zinc-blende magnesium selenide, (110) face, d_slab = 6.3 Å by GGA-PBEsol → calculated minimum vertical band gap 2.728 eV [observed: bulk MgSe (zincblende, F-43m): band gap 4.0 eV]